Computed values

Task: estimate the Meep, on r2SCAN result for trinickel phosphide (space group I-4, no. 82).
Answer: WGP extinction ratio at 365 nm 24.5 dB and wire-grid polarizer transmittance at 365 nm 65 %

Task: estimate the r²SCAN result for Lu6MoSb2 (space group P-62m, no. 189).
Answer: total magnetic moment per atom 0.00 μ_B/atom

Q: What does r²SCAN give for gadolinium sesquitelluride (space group Pnma, no. 62) (remark: the magnetic order is undecided)?
A: The total magnetic moment per atom is 0.00 μ_B/atom.

Task: estimate the r2SCAN+rVV10 result for La2OSe2 (space group P21/c, no. 14).
Answer: r2SCAN Boltzmann-transport lattice thermal conductivity κl along the best-conducting direction at 300 K 2.88 W/m·K

Task: estimate the strained cells' levels (r2SCAN, without spin-orbit coupling) result for Ba2CuScO4 (space group P4/mmm, no. 123).
Answer: hole deformation potential 2.1 eV

Q: What does G0W0 with spin-orbit coupling give for BiNb2O6F (space group Imma)?
A: The theoretical band gap Eg is 3.13 eV.

Q: What does r²SCAN give for Ir2HfSi (space group Cmcm, no. 63)?
A: The spectral width of the hyperbolic region is 0.00 eV, the metric chroma (C*) is 5, the CIELAB L* is 75, the CIELAB a* is -5, the CIE 1976 colour parameter b* is 1 and the lowest of the three principal plasma energies is 2.43 eV.

Q: What does Boltzmann equation in the hybrid HSE06 give for IGZO (space group R3m, no. 160) (temperature: 300, grain: 20)?
A: The average κL at 300 K (HSE06, BTE) is 22.63 W/m·K, the HSE06 Boltzmann-transport lattice thermal conductivity κl along the poorest-conducting direction at 300 K is 17.58 W/m·K, the lattice thermal conductivity anisotropy ratio κ_max/κ_min at 300 K (BTE, HSE06) is 1.43, the average phonon linewidth as a percentage of frequency at 300 K from a BTE calculation at the HSE06 level is 1.44 %, the ratio of coherences' conductivity κC to total lattice thermal conductivity at 300 K (Boltzmann equation, HSE06) is 1.13 % and the HSE06 mean lattice thermal conductivity κ_lat at 300 K including boundary scattering in 20 nm grains is 5.65 W/m·K.